Computed values

Q: What does ωB97M-V/SMD//B3LYP-D4 give for the aqueous cleavage of the Ge-O bond of Ge(OH)3-OH by H2O2 (keeping its O-O bond) (3 further explicit waters, etchant at 1 mol/L, associative path) (remark: this method missed its lab check; the change with temperature is unreliable)?
A: The Δ‡G at 80 °C (greatest increase from the reactants or any preceding local minimum) is 67.4 kJ mol⁻¹ and the log₁₀(k_TST/s⁻¹) per bond (80 °C, [etchant] = 1 M) is 2.9.

Task: estimate the ωB97M-V/SMD//B3LYP-D4 result for the wet chemical oxidation of the Si-Si bond of SiH2(SiH3)-SiH3 (Si cluster model) with aqueous H2O2 (6 further explicit waters, etchant at 1 mol/L, multistep oxidation) (remark: this method missed its lab check; the change with temperature is unreliable).
Answer: Δ‡G at 80 °C (greatest increase from the reactants or any preceding local minimum) 133.9 kJ mol⁻¹ and log₁₀(k_TST/s⁻¹) per bond (80 °C, [etchant] = 1 M) -6.9